We ran r²SCAN on AgCl₄Cu₂Na (#121) and found that its volume is 23.1 Å³/atom.
When Be₁₇Ta₂ (#166) is calculated with r²SCAN, the permittivity at 633 nm (ε1) is 1.9 and the permittivity at 633 nm (ε2) is 18.